* Si: the Si(001) surface with 3 Cl added and 2 Si removed, structure bf96d3: PBEsol energy difference ΔE with respect to the starting configuration -0.28 eV
* HfO2: the (−111) surface of monoclinic HfO2 with 5 F and 1 H added, and 2 O removed, structure 8475af: PBEsol energy difference ΔE with respect to the starting configuration -1.68 eV